[MACE-MPA-0 (machine-learned potential)] Ba2ScO4 (space group I4/mmm), (100) surface, 6.2 Å film: surface energy σ = 0.6 J m-2
[EAM (force field)] Ta5Mo (space group Cmmm), (010) surface, 20.8 Å film: surface energy σ = 2.1 J m-2
[PBEsol+D3(BJ)] NaMgSb(101) (space group #129), slab thickness = 11.8 Å (remark: doubtful: it includes the strain energy of another functional's geometry): surface energy σ = 0.9 J m-2
[r2SCAN+D3(BJ)-ATM] CsOsNO3 (space group Pnma), (010) surface, 3.6 Å film: surface energy σ = 0.2 J m-2